Simulation summary

Crystal & Case & Functional & Remark & Result \\
\hline
SiF2CH3* dissociating to CH3* + SiF2* on Si/Ti-terminated C54 TiSi2(131) in the a < b < c axis convention & - & r2SCAN+rVV10//rev-vdW-DF2 & the same calculation in rev-vdW-DF2 missed its lab check & Ea from the adsorbed reactant 0.76 eV \\
H atom transfer from adsorbed CH2CHCCH to the Al-terminated Ni2Al3(10-11) surface, leaving CH2CHCC* & - & RPBE//rev-vdW-DF2 & - & Ea from the adsorbed reactant 1.63 eV; ETS relative to the gas-phase reactant -1.03 eV \\
Co(CH2CHCH2)(CO)3(a) → Co(CH2CHCH2)(CO)2(a) + CO(a) on Si-terminated CoSi2(111) with 5.4 adsorbed CH3 per nm² & supercell area of 1.49 nm² & optB88-vdW//rev-vdW-DF2 & the same calculation in rev-vdW-DF2 missed its lab check on clean surfaces' barriers; the surface itself rearranges; only an estimate, as no saddle converged & Ea from the adsorbed reactant 1.12 eV \\
decomposition of adsorbed CHCCCO to adsorbed CHCC and adsorbed CO on the Ir(100) surface & - & rev-vdW-DF2 & this method missed its lab check & Ea from the adsorbed reactant 0.49 eV \\
Rh(CH2CHCH2)(CO)2* dissociation into Rh(CH2CHCH2)(CO)* and CO* on H-precovered Rh(111) (9.9 H/nm²) & supercell area of 1.01 nm² & r2SCAN+rVV10//rev-vdW-DF2 & the same calculation in rev-vdW-DF2 missed its lab check on clean surfaces' barriers; the slab's lower magnetic state isn't used & Ea from the adsorbed reactant 0.16 eV; ETS relative to the gas-phase reactant -3.36 eV; change in apparent activation energy relative to the clean surface, both measured from the gas phase 0.18 eV \\
surface reaction CH3CH(CH3)OH* → CH3CH(CH2)OH* + H* on the (110) face of molybdenum with 1.1 preadsorbed C6H5CH3 per nm² & supercell area of 1.75 nm² & RPBE//rev-vdW-DF2 & - & Ea from the adsorbed reactant 1.02 eV \\
Al(CH3)3* → Al(CH3)2* + CH3* on CH2CHCH2-precovered (3.0 nm⁻²) Al/Rh-terminated RhAl(110) & supercell area of 1.01 nm² & r2SCAN+rVV10//rev-vdW-DF2 & the same calculation in rev-vdW-DF2 missed its lab check on clean surfaces' barriers; the barrier may be too high, as the path starts above the reactants' lowest state; the saddle has no imaginary mode on a rigid slab; the layer rearranges into a higher form than its reference, and a lower one may exist & Ea from the adsorbed reactant 0.92 eV; reverse activation barrier from the separately adsorbed products 1.35 eV; ETS relative to the gas-phase reactant -0.53 eV \\
NiCl2* dissociation to NiCl* + Cl* at the (111) surface of nickel & - & r2SCAN+rVV10//rev-vdW-DF2 & the same calculation in rev-vdW-DF2 missed its lab check & Ea from the adsorbed reactant 0.27 eV; ETS relative to the gas-phase reactant -2.96 eV \\
reaction Ir(acac)(CO)* → Ir(acac)* + CO* on Si-terminated IrSi(011) (axes b < a < c) & acac: acetylacetonate & rev-vdW-DF2 & this method missed its lab check & Ea from the adsorbed reactant 1.48 eV \\
reaction Al(C2H5)3* → Al(C2H5)2* + C2H5* on Al-terminated RuAl(100) precovered with 1.9 chd per nm² & 1.61 nm² cell, chd: 1,3-cyclohexadiene & r2SCAN+rVV10//rev-vdW-DF2 & the same calculation in rev-vdW-DF2 missed its lab check on clean surfaces' barriers; the barrier may be too high, as the path starts above the reactants' lowest state & Ea from the adsorbed reactant 1.37 eV; ETS relative to the gas-phase reactant -0.57 eV \\
reaction cyclo[CH2CH2CHCHCH]* → CpH* + H* on Al/Cu-terminated η2-CuAl(001) (axes b < c < a) & - & RPBE//rev-vdW-DF2 & - & Ea from the adsorbed reactant 1.20 eV \\
SiH2Cl2* → SiH2Cl* + Cl* step on Si-terminated Mo3Si(110) at a PF3 precoverage of 3.7 nm⁻² & supercell area of 1.35 nm² & rev-vdW-DF2 & this method missed its lab check on clean surfaces' barriers; the layer rearranges into a higher form than its reference, and a lower one may exist; an adsorbed state may be short-lived & Ea from the adsorbed reactant 0.39 eV \\